{"compound": "RhTeCl", "space_group": "C2/m", "method": "r2SCAN+D3(BJ)", "volume per atom [Å3/atom]": 23.2}
{"compound": "BeCd3Te3Se", "space_group": "R3m", "method": "r2SCAN", "volume per atom [Å3/atom]": 30.1}